Calculated properties

Compound & Symmetry & Case & Method & Remark & Bader charge of the Ru atom in charge state +2 [e] \\
\hline
silicon carbodiimide nitride & Aea2 & point defect Ru$_\text{i}$ & DFT-r2SCAN & this charge state isn't settled & 0.99 \\